PBE+D3(BJ) run on tungsten(IV) sulfide in P63/mmc, P_S, 1 in 16 (remark: doubtful: the k-mesh, or the interpolation on it, may be too coarse) finished: unit cell dimension a = 3.165 Å, lattice parameter c = 11.95 Å, average of the 3 shortest interatomic distances from the doping site = 2.418 Å, ΔV_atom/V_atom = -0.876 %
MACE-MPA-0+D3(BJ) (machine-learned potential) run on CdI2-type magnesium diiodide, 2D sheet, 3 layers finished: cleaving energy = 0.22 J m⁻²
PBE run on In3Ga2P3As2 in Cm, neutral Ga-on-In antisite (next to 3 As and 1 P), 30-atom cell finished: average outward movement of the atoms coordinating the defect site = -0.140 Å, max. displacement of host atoms = 0.163 Å
PBEsol run on GaNi3, (111)-cut slab, about 8 Å thick, with Ge for the outermost Ga finished: mean NN distance = 2.464 Å, separation of the outermost nuclei along the surface normal = 6.174 Å, substituent–host NN distance in the slab = 2.497 Å
PBEsol run on MnSe2Zn(10-10) in P-3m1, 6.5 Å film finished: work function φ = 4.91 eV
PBE0@PBE run on HgSSeZn(11-20) in R3m, 4.1 Å film finished: E_vac − E_CBM = 3.35 eV
r²SCAN run on AuIn2(110) in Fm-3m, 11.8 Å film finished: density of states within about 0.2 eV of the Fermi energy = 0.384 states/eV per atom
r²SCAN run on Nb2PdS6 in C2/m finished: density of states within about 0.2 eV of the Fermi energy = 0.138 states/eV per atom
PBE run on D022 VAl3 in I4/mmm, (100) surface, 5.7 Å film finished: γ_surf = 1.90 J m⁻²
SevenNet-0+D3(BJ) (machine-learned potential) run on Cd2Cl6Mg in P-31m finished: volume = 24.7 Å3/atom
PBEsol run on In3P2As in I4/mmm finished: bulk modulus B = 81 GPa
PBEsol run on CdO4SiZn in I212121, Zn_Si⁰, 28-atom cell finished: cell spin magnetic moment = 2 μ_B, maximum site-projected spin moment = 0.316 μ_B